DFT results

bare TiN(100), surface Ti atom (bonded to 5 N, and to 2 C of the adsorbate; 0.1 Å below the adsorbate-free surface's top heavy atom) beside intact adsorbed benzaldehyde, coverage 0.86 per nm² | r²SCAN+rVV10 | shortest Ti–N bond length: 2.08 Å | largest bonded Ti–N distance: 2.16 Å | min. Ti-C bond length (C in adsorbate): 2.54 Å | Ti-C bond length to adsorbate (max): 2.60 Å